Calculated properties

r²SCAN+rVV10 gives the reaction HfCl4 → HfCl3* + Cl* at a full inhibitor layer of acetic acid (bound by AcOH → C2H3O2* + ½ H2; 7.2 per nm²), less one molecule per cell, on clean (111) surface of platinum (surface cell area 1.67 nm²) (remark: an inhibitor lifts off the surface, over an unknown barrier; includes a rearrangement of the surface; the inhibitors move aside, over an unknown barrier) a Bader charge of the reacting Pt atom at the transition state of 0.13 e, a Bader charge of the reacting Hf atom at the transition state of 2.61 e and a Bader charge of the reacting Cl atom at the transition state of -0.50 e.